r²SCAN run on V5SiC2 [I4/mcm], single strontium impurity atom (remark: it replaces V) finished: solution energy at the solubility limit = 6.52 eV, solute misfit volume = 14.9 Å³ per solute atom
r²SCAN run on HfGeO4 [I41/a], neutral oxygen vacancy, O-rich limit finished: unrelaxed formation energy E_f = 5.40 eV, ΔM_net = 0.0 μ_B
r²SCAN+U+rVV10 run on CoCu2F8 [P-1] finished: cell volume per atom = 11.7 Å³ per atom
r²SCAN run on quartz-type GeO2, oxygen divacancy (V_O–V_O) (remark: v_O–v_O(+2) may not be converged) finished: binding energy (> 0 is attractive) for (V_O-V_O)^{••} from V_O^{×} + V_O^{••} = 0.54 eV
r²SCAN with HSE06 band edges run on AgScSe2 [P-3m1], interstitial H, in the growth that favours it most finished: formation energy (EF = Eg/2) = 2.00 eV
r²SCAN run on NbBi3O7(010) slab [C2221], top layer O (out of 4 O), then 2 Bi, 3 O (out of 4 O) and 2 O, from the bulk band edges finished: ionization energy = 5.06 eV
r²SCAN run on Au2Bi [Fd-3m] finished: Au–Au nearest-neighbor distance = 2.84 Å, minimum Au–Bi interatomic distance = 3.33 Å
r²SCAN run on ordered Hf0.5Ti0.5N [I41/amd], neutral titanium vacancy, Ti-rich limit finished: formation energy = 1.97 eV